Compound & Symmetry & System & Theory & Remark & Result \\
\hline
Ti3VB4 & Pm, monoclinic & +2% biaxial strain in the (001) plane & GGA-PBE & - & density of states within about 0.2 eV of the Fermi level 0.527 states/eV per atom; energy relative to the unstrained cell 12.31 meV/atom; mean in-plane stress, positive in tension 9.313 GPa \\
ReSSe & P-6m2, hexagonal & - & PBE+D3(BJ) & - & density of states within about 0.2 eV of the Fermi level 0.874 states/eV per atom; shear modulus (Hill average) 29.38 GPa; Young's modulus (Hill average) 70.33 GPa; elastic constant C11 82.94 GPa; elastic constant C12 1.58 GPa; elastic constant C13 26.94 GPa \\
NbRh & Pmma, orthorhombic & +1.5% shear strain between [010] and [100] & GGA-PBE & - & density of states within about 0.2 eV of the Fermi level 1.026 states/eV per atom; mean Fermi velocity 3.970 10⁵ m/s \\
CuGaSi & P4/nmm, tetragonal & -4.5% biaxial strain in the (001) plane & GGA-PBEsol & - & density of states within about 0.2 eV of the Fermi level 0.300 states/eV per atom \\
NaTiNBr & R3m, rhombohedral & +3% biaxial strain in the (0001) plane & SCAN & doubtful & density of states within about 0.2 eV of the Fermi level 0.209 states/eV per atom; spin polarisation near the Fermi level 99.80 % \\
PtNi3Ge4 & Pm & +1% biaxial strain in the (100) plane & PW91 & - & density of states within about 0.2 eV of the Fermi level 0.379 states/eV per atom \\
Ti5C2N3 & R-3m & +2% biaxial strain in the (0001) plane & GGA-PBEsol & - & density of states within about 0.2 eV of the Fermi level 0.302 states/eV per atom; energy relative to the unstrained cell 13.96 meV/atom; mean in-plane stress, positive in tension 11.54 GPa \\
rock-salt YS & Fm-3m & - & r2SCAN+rVV10 & - & density of states within about 0.2 eV of the Fermi level 0.431 states/eV per atom; mean Fermi velocity 9.235 10⁵ m/s \\
ScIn2P2As & P-6m2 & - & PBE+D3(BJ) & - & density of states within about 0.2 eV of the Fermi level 0.123 states/eV per atom \\
TbN & Fm-3m & - & GGA-PBEsol & doubtful & density of states within about 0.2 eV of the Fermi level 0.907 states/eV per atom; spin polarisation near the Fermi level -81.51 % \\
Pb3Hg2Te5 & C2/m, monoclinic & - & r²SCAN & doubtful & density of states within about 0.2 eV of the Fermi level 0.216 states/eV per atom \\
TiIrCo2 & P4/mmm, tetragonal & - & rSCAN & - & density of states within about 0.2 eV of the Fermi level 0.962 states/eV per atom; mean Fermi velocity 3.218 10⁵ m/s \\
Hf2CN & P4/mmm & - & GGA-PBEsol & - & density of states within about 0.2 eV of the Fermi level 0.216 states/eV per atom; mean Fermi velocity 9.057 10⁵ m/s \\
K2MoCl6 & Fm-3m, cubic & - & SCAN & - & density of states within about 0.2 eV of the Fermi level 0.482 states/eV per atom; spin polarisation near the Fermi level 100 %; largest spin moment on one atom 1.775 μB \\
GaY2BP4 & Pm, monoclinic & - & TPSS & - & density of states within about 0.2 eV of the Fermi level 0.130 states/eV per atom \\
TaNbMo2Se8 & - & sheet & GGA-PBE & - & density of states within about 0.2 eV of the Fermi level 0.601 states/eV per atom \\